Calculated properties

formula, case, method, remark, result
the reaction H2O* → OH* + H* on Ru(10-15) precovered with 1.8 (Cp) per nm², 1.69 nm² cell, RPBE//rev-vdW-DF2, not checked against measurements, reaction energy for separately adsorbed reactants and products -0.83 eV
dissociation of AlH(CH3)2* into AlH(CH3)* and CH3* on the Al/Rh-terminated RhAl(110) surface precovered with 15.8 Rh atoms per nm², slab cell with a surface area of 1.01 nm², optB88-vdW//rev-vdW-DF2, this method puts whole depositions too far uphill; a bond is so stretched that an adsorbate may be little more than its pieces; a pose with a barely broken bond is lower; an adsorbed state may be short-lived; it may split as it lands, reaction energy for separately adsorbed reactants and products -0.31 eV
amorphous phase of ZnSnO3, "reaction Sn-O + HF → Sn-F + H-O of one molecule with one Sn-O bond, local environment of one typical 2.04 Å bond: 6 O around the attacked Sn, 2 Sn and 1 Zn around the leaving O, whose remaining bonds make 127° and 128° with that bond", r²SCAN on r²SCAN+rVV10 geometries, the same calculation in r2SCAN+rVV10 missed its lab check on reaction energies; a learned potential made the glass; other bonds change too; the search is unsure in glasses with a metal; the molecule falls apart with no barrier; the attacked bond doesn't fully break; includes a lasting rearrangement of the glass, reaction energy relative to the gas-phase molecule and the pristine glass (negative = exothermic) 0.08 eV
bare (0001) surface of α-Al2O3, "reaction SiCl3* → SiCl2* + Cl* (further dissociation; following Si2Cl6 → SiCl3* + SiCl3*; the grafted Si is bonded to one O of the surface; SiCl3 = trichlorosilyl), in-plane supercell area 1.37 nm²", HSE06-D3(BJ)//r²SCAN+rVV10, not checked against measurements; the initial surface has a lower form, ΔE_rxn -1.90 eV
dissociation of adsorbed CHCHCCHCO into adsorbed CHCHCCHC and O on Ir(100), -, r²SCAN+rVV10//rev-vdW-DF2, not checked against measurements, reaction energy for separately adsorbed reactants and products 0.11 eV
"borophosphosilicate glass (Si28B6P4O75, B:P:Si = 3:2:14)", "reaction P-O + H2S → P-SH + H-O of one molecule with one P-O bond, at one 1.58 Å bond of the attacked PO4 unit, selected for low transition-state energy, the leaving O bridging 1 P and 1 Si at an angle of 131°", r²SCAN+rVV10, this method missed its lab check on reaction energies; the glass is a bond-switching model, reaction energy relative to the gas-phase molecule and the pristine glass (negative = exothermic) 0.02 eV
reaction Rh(MeCp)* → Rh(cyclo[C(CH2)CHCHCHCH])* + H* on Rh(100), -, RPBE//rev-vdW-DF2, "this method puts whole depositions too far uphill; a ligand is bound by another atom than usual; an adsorbate's ring lies on the surface, and has nearly left its metal", reaction energy for separately adsorbed reactants and products -0.38 eV
reaction Al(C2H5)2(acac)* → Al(C2H5)2* + acac* on Al/Cu-terminated η2-CuAl(001) (axes b < c < a), acac: acetylacetonate, RPBE//rev-vdW-DF2, this method puts whole depositions too far uphill, reaction energy for separately adsorbed reactants and products 0.32 eV
reaction Ir(CO)2* → Ir(CO)* + CO* on Si-terminated IrSi(011) (axes b < a < c) precovered with 15.3 Si per nm², slab cell with a surface area of 1.57 nm², r²SCAN+rVV10//rev-vdW-DF2, this method puts whole depositions too far uphill; the surface itself rearranges; the layer rearranges into a lower form than its reference; an adsorbed state may be short-lived; the layer is metastable, reaction energy for separately adsorbed reactants and products 0.18 eV
reaction cyclo[C(CC)CHCHCHCH]* → CHCHCHCHCCC* on Mo(110) precovered with 10.7 O per nm², slab cell with a surface area of 1.12 nm², r²SCAN+rVV10//rev-vdW-DF2, "not checked against measurements; the layer rearranges into a higher form than its reference, and a lower one may exist; the layer has a lower arrangement that the search missed", reaction energy for separately adsorbed reactants and products 0.48 eV
the reaction Zr(C2H5)F3* → Zr(C2H4)F3* + H* on Al-terminated D023-ZrAl3(110), -, rev-vdW-DF2, this method puts whole depositions too far uphill, reaction energy for separately adsorbed reactants and products 0.05 eV
the reaction Ti(CH3CH(CH3)O)4* → Ti(CH3CH(CH2)O)(CH3CH(CH3)O)3* + H* on Si/Ti-terminated Ti5Si3(0001), -, optB88-vdW//rev-vdW-DF2, this method puts whole depositions too far uphill; the program warned about an electronic state, reaction energy for separately adsorbed reactants and products -1.20 eV
ScF3(100) at its fivefold site, "ligand transfer F* + HBr → Br* + HF, which hands Br to a top Sc atom (originally bonded to 5 F), 1.62 nm² cell", r²SCAN+rVV10, not checked against measurements, "overall reaction energy, separated reactants to separated products -0.04 eV; E(adsorbed products) − E(separated reactants) -0.47 eV; desorption energy (E_des) of the gas-phase product 0.43 eV"
"Si(100)-(2×1), with one Cl on each dimer atom", "etch step (*Si)2(*SiCl)SiCl + Cl(g) → Si-Cl-Si, with the radical bridging the two atoms whose bond has parted (Cl• breaking the Si-Si dimer bond; doped with P; P in place of a subsurface Si, two bonds from the site), 1.18 nm² cell", rev-vdW-DF2//r²SCAN+rVV10, not checked against measurements; a structure isn't fully relaxed; without the halogen atom's spin-orbit coupling, reaction energy from the separated reactants to the product -1.33 eV
"hydroxylated α-cristobalite SiO2(101) (single silanols, 4.9 OH/nm²)", "reaction O-H* + O-AlMe(OiPr)* → (O)2Al(OiPr)* + CH4 (later ligand exchange; following O-H* + AlMe2(OiPr) → O-AlMe(OiPr)* + CH4; the grafted Al is bonded to one O and one OH of the surface), A_cell = 1.63 nm²", HSE06-D3(BJ)//r²SCAN+rVV10 with a CCSD(T) cluster correction, not checked against measurements, "energy of the separated products relative to the initial state -0.59 eV; reaction energy to the adsorbed products, before desorption -0.75 eV; desorption energy E_des of the gaseous product 0.16 eV"
"chlorinated m-HfO2(-111), Cl areal density 9.2 × 10¹⁴ cm⁻²", "ligand transfer Cl* + HI → I* + HCl, which hands I to a top Hf atom (originally bonded to 4 O and 3 Cl), 1.31 nm² slab cell", HSE06-D3(BJ)//r²SCAN+rVV10, not checked against measurements; a far lower form of the product probably exists; includes the strain of a crowded layer, E(adsorbed products) − E(separated reactants) 0.82 eV